{"compound": "CuAu-ordered GaAlN2", "method": "DFT-r2SCAN", "energy relative to the Pmn21 structure [meV/atom]": 11.73}